First-principles data

r2SCAN on HSE06 geometries run on orthorhombic hafnia (HfO2) (#29), N_{O}–Sc_{Hf} center, charge +3, spin 1/2, on the O site with 3 Hf at a mean 2.10 Å, about C1 symmetry, nucleus: O with 4 Hf at 2.11 to 2.34 Å, 3.61 Å from the atom with the most spin (remark: the electron may be partly the host's own) finished: ¹⁷O nuclear quadrupole coupling e²Qq/h = 0.97 MHz, spin density integrated over the atom's Voronoi cell = 0.010 electrons